Computed values

At the transition-state theory on optB88-vdW//r2SCAN+rVV10 level, the reaction C2H3O2* + H2 → AcOH + H* at a full inhibitor layer of acetic acid (bound by AcOH + OH* → C2H3O2* + H2O; 3.4 per nm²) on a-SiO$_2$ slab with 4.1 surface OH per nm² (1.45 nm² supercell, gas pressure 10 Pa) (remark: r2SCAN+rVV10 missed its lab check on layers' densities and losses; one patch of a glass that a learned potential made; the slab has a lower form) shows an Arrhenius activation energy at 250 °C, relative to the adsorbed state of 1.80 eV, a log10 of the first-order rate constant for reaction of the adsorbed species, in s⁻¹, at 250 °C of -7.4, a log10(k$_{rev}$/s⁻¹) at 250 °C of 2.2, an Arrhenius desorption energy E$_{des}$ of the gaseous product, T = 250 °C of 0.55 eV, a log10 of the first-order rate constant for desorption of the gaseous product in s⁻¹ at 250 °C of 11.0 and a log10 of the probability of reaction per gas-surface collision at 250 °C of -19.6.
At the transition-state theory on optB88-vdW//r2SCAN+rVV10 level, the reaction Si(nBu)(OH)3 → C4H11O3Si* + H* (by O-H scission, opening one of the surface's Si-N bonds; Si(nBu)(OH)3 = butyltrihydroxysilane) on amorphous Si$_3$N$_4$ with surface densities of 4.3 NH$_2$ and 4.3 NH per nm² (1.16 nm² supercell, gas pressure 10 Pa) (remark: r2SCAN+rVV10 missed its lab check on sticking probabilities; crowded by its periodic images; its edge-sharing tetrahedra may be unusually reactive; one patch of a glass that a learned potential made; the slab has a lower form) shows an Arrhenius activation energy at 250 °C, relative to the adsorbed state of 0.99 eV, a log10 of the first-order rate constant for reaction of the adsorbed species, in s⁻¹, at 250 °C of 2.8, a log10(k$_{rev}$/s⁻¹) at 250 °C of -2.0 and a log10 of the forward rate per site in s⁻¹ at 250 °C, ignoring the reverse reaction of 0.8.
According to transition-state theory on optB88-vdW//r2SCAN+rVV10, the reaction Hf(MeCp)2Me(OMe) → C14H19HfO* + H* (by C-H scission; Hf(MeCp)2Me(OMe) = methoxo(methyl)bis(methylcyclopentadienyl)hafnium) at a full inhibitor layer of butanal (bound by butanal → C4H7O* + ½ H2; 3.8 per nm²), less one molecule per cell, on Ru(0001) (clean surface) (1.57 nm² supercell, gas pressure 10 Pa) (remark: not checked against measurements; with estimated vibrations) has an Arrhenius activation energy at 250 °C, relative to the adsorbed state of 0.90 eV, a log10 of the first-order rate constant for reaction of the adsorbed species, in s⁻¹, at 250 °C of 1.8, a log10(k$_{rev}$/s⁻¹) at 250 °C of 7.7 and a log10 of the probability of reaction per gas-surface collision at 250 °C of -5.8.
According to transition-state theory on ωB97M-V//r2SCAN+rVV10, the reaction Ru(tmm)(CO)3 → Ru(tmm)(CO)2* + CO (Ru(tmm)(CO)3 = tricarbonyl(trimethylenemethane)ruthenium) at a full inhibitor layer of ethanol (bound by EtOH + OH* → C2H5O* + H2O; 5.9 per nm²), less one molecule per cell, on a-HfO$_2$ slab with 6.7 surface OH per nm² (1.19 nm² supercell, gas pressure 10 Pa) (remark: not checked against measurements; one patch of a glass that a learned potential made; with estimated vibrations) has an Arrhenius activation energy at 250 °C, relative to the adsorbed state of 2.23 eV, a log10 of the first-order rate constant for reaction of the adsorbed species, in s⁻¹, at 250 °C of -8.3, a log10(k$_{rev}$/s⁻¹) at 250 °C of 9.9, an Arrhenius desorption energy E$_{des}$ of the gaseous product, T = 250 °C of 0.37 eV, a log10 of the first-order rate constant for desorption of the gaseous product in s⁻¹ at 250 °C of 10.3 and a log10 of the probability of reaction per gas-surface collision at 250 °C of -19.9.
At the transition-state theory on rev-vdW-DF2//r2SCAN+rVV10 level, the reaction Ru(dmbd)(CO)3 → Ru(dmbd)(CO)2* + CO* (Ru(dmbd)(CO)3 = tricarbonyl(2,3-dimethylbutadiene)ruthenium) at a full inhibitor layer of ethanol (bound by EtOH → C2H5O* + ½ H2; 4.7 per nm²) on Cu(111) (clean surface) (1.48 nm² supercell, gas pressure 10 Pa) (remark: not checked against measurements; from a constrained structure, not a true saddle; the inhibitors move aside, over an unknown barrier; with estimated vibrations) shows an Arrhenius activation energy at 250 °C, relative to the adsorbed state of 1.30 eV, a log10 of the first-order rate constant for reaction of the adsorbed species, in s⁻¹, at 250 °C of -1.4 and a log10 of the forward rate per site in s⁻¹ at 250 °C, ignoring the reverse reaction of -13.4.
At the transition-state theory on rev-vdW-DF2//r2SCAN+rVV10 level, the reaction [C4H7O]* + Ru(chd)(CO)3 → [C4H7O]Ru(chd)(CO)2* + CO (Ru(chd)(CO)3 = tricarbonyl(1,3-cyclohexadiene)ruthenium) at a full inhibitor layer of butanal (bound by butanal → C4H7O* + ½ H2; 5.6 per nm²) on bare TiN(100) (1.78 nm² cell, gas at 10 Pa) (remark: not checked against measurements; from a constrained structure, not a true saddle; its electronic state is in doubt; with estimated vibrations) shows an Arrhenius activation energy at 250 °C, relative to the adsorbed state of 5.00 eV and a log10 of the first-order rate constant for reaction of the adsorbed species, in s⁻¹, at 250 °C of -36.8.
According to transition-state theory on optB88-vdW//r2SCAN+rVV10, the reaction O-H* + MoO2Cl2 → O-MoO2Cl* + HCl at a full inhibitor layer of acetic acid (bound by AcOH + OH* → C2H3O2* + H2O; 5.4 per nm²), less one molecule per cell, on amorphous Al2O3 with 7.2 OH per nm² (1.11 nm² cell, gas at 10 Pa) (remark: not checked against measurements; one patch of a glass that a learned potential made; the reference layer relaxed to a lower form; the slab has a lower form; with estimated vibrations) has an Arrhenius activation energy at 400 °C, relative to the adsorbed state of 1.33 eV, a log10 of the first-order rate constant for reaction of the adsorbed species, in s⁻¹, at 400 °C of 3.2, a log10(k$_{rev}$/s⁻¹) at 400 °C of 8.7, an Arrhenius desorption energy E$_{des}$ of the gaseous product, T = 400 °C of 0.45 eV, a log10 of the first-order rate constant for desorption of the gaseous product in s⁻¹ at 400 °C of 12.2 and a log10 of the probability of reaction per gas-surface collision at 400 °C of -6.1.
According to transition-state theory on r2SCAN+rVV10, the reaction MoCl4* + H2 → MoHCl3* + HCl on Cu2O(100) with 5.6 bridging OH per nm² (a model of copper's native oxide), carrying the product of O-H* + MoCl5 → O-MoCl4* + HCl (1.43 nm² supercell, gas pressure 10 Pa) (remark: not checked against measurements; a lower path may exist) has an Arrhenius activation energy at 250 °C, relative to the adsorbed state of 1.13 eV, a log10 of the pre-exponential factor for the reaction from the adsorbed state in s⁻¹ at 250 °C of 11.5, a log10 of the first-order rate constant for reaction of the adsorbed species, in s⁻¹, at 250 °C of 0.7, a log10(k$_{rev}$/s⁻¹) at 250 °C of 11.8 and a log10 of the probability of reaction per gas-surface collision at 250 °C of -13.5.
At the transition-state theory on optB88-vdW//r2SCAN+rVV10 level, the reaction HfCl4 → HfCl3* + Cl* at a full inhibitor layer of diethyl sulfide (bound by Et2S → C2H5S* + C2H5*; 2.7 per nm²), less one molecule per cell, on W(110) (clean surface) (1.48 nm² supercell, gas pressure 10 Pa) (remark: not checked against measurements; with estimated vibrations) shows an Arrhenius activation energy at 250 °C, relative to the adsorbed state of 0.39 eV, a log10 of the first-order rate constant for reaction of the adsorbed species, in s⁻¹, at 250 °C of 9.3, a log10(k$_{rev}$/s⁻¹) at 250 °C of 11.8 and a log10 of the forward rate per site in s⁻¹ at 250 °C, ignoring the reverse reaction of 4.1.
At the transition-state theory on rev-vdW-DF2//r2SCAN+rVV10 level, the reaction PH3 → PH2* + H* (with the H going to the surface's N or O, opening one of the surface's Si-N bonds) on amorphous Si$_2$N$_2$O functionalized with NH$_2$ at 1.7/nm², OH at 3.4/nm² and NH at 3.4/nm² (1.18 nm² supercell, gas pressure 10 Pa) (remark: this method missed its lab check on sticking probabilities; its edge-sharing tetrahedra may be unusually reactive; one patch of a glass that a learned potential made; the slab has a lower form) shows an Arrhenius activation energy at 250 °C, relative to the adsorbed state of 1.81 eV, a log10 of the first-order rate constant for reaction of the adsorbed species, in s⁻¹, at 250 °C of -6.3, a log10(k$_{rev}$/s⁻¹) at 250 °C of 0.6 and a log10 of the forward rate per site in s⁻¹ at 250 °C, ignoring the reverse reaction of -14.3.
At the transition-state theory on rev-vdW-DF2//r2SCAN+rVV10 level, the reaction O-H* + MoO2Cl2 → O-MoO2Cl* + HCl at a full inhibitor layer of bis(dimethylamino)dimethylsilane (bound by SiMe2(NMe2)2 + H* → SiC4H12N* + C2H7N; 2.0 per nm²), less one molecule per cell, on amorphous TiO2 with 4.1 OH per nm² (1.46 nm² cell, gas at 10 Pa) (remark: not checked against measurements; one patch of a glass that a learned potential made; with estimated vibrations) shows an Arrhenius activation energy at 400 °C, relative to the adsorbed state of 0.78 eV, a log10 of the first-order rate constant for reaction of the adsorbed species, in s⁻¹, at 400 °C of 7.4, a log10(k$_{rev}$/s⁻¹) at 400 °C of 9.0, an Arrhenius desorption energy E$_{des}$ of the gaseous product, T = 400 °C of 0.26 eV, a log10 of the first-order rate constant for desorption of the gaseous product in s⁻¹ at 400 °C of 13.1 and a log10 of the probability of reaction per gas-surface collision at 400 °C of -3.8.
According to transition-state theory on rev-vdW-DF2//r2SCAN+rVV10, the reaction WF6 → WF5* + F* on bare Mo(110) (1.12 nm² cell, gas at 10 Pa) (remark: this method missed its lab check on sticking probabilities; a higher saddle may lie on the way; a lower path may exist; the adsorbed molecule has a nearly broken bond) has an Arrhenius activation energy at 250 °C, relative to the adsorbed state of 0.59 eV, a log10 of the first-order rate constant for reaction of the adsorbed species, in s⁻¹, at 250 °C of 7.0 and a log10 of the forward rate per site in s⁻¹ at 250 °C, ignoring the reverse reaction of 4.1.
According to transition-state theory on r2SCAN+rVV10, the reaction O-H* + HfCl4 → O-HfCl3* + HCl on Si(100)-(2×1) surface with one OH and one H per dimer and all OH groups aligned on one side of the row (1.18 nm² supercell, gas pressure 10 Pa) (remark: this method missed its lab check on sticking probabilities) has an Arrhenius activation energy at 250 °C, relative to the adsorbed state of 0.57 eV, a log10 of the pre-exponential factor for the reaction from the adsorbed state in s⁻¹ at 250 °C of 12.5, a log10 of the first-order rate constant for reaction of the adsorbed species, in s⁻¹, at 250 °C of 7.0, a log10(k$_{rev}$/s⁻¹) at 250 °C of 11.4 and a log10 of the probability of reaction per gas-surface collision at 250 °C of -0.1.